Simulation summary

hexagonal Al7Mn3Sc3Si5 (P6_3/mmc, #194) by DFT (r2SCAN) => permittivity at 633 nm (ε1) 6.6, permittivity at 633 nm (ε2) 24
La2AuO2 (I4/mmm) by DFT (r2SCAN) => states at the Fermi level per eV per atom of its element (La 5d) 0.35, states at the Fermi level per eV per atom of its element (La 4f) 0.052, states at the Fermi level per eV per atom of its element (Au 5d) 0.026, states at the Fermi level per eV per atom of its element (O 2p) 0.027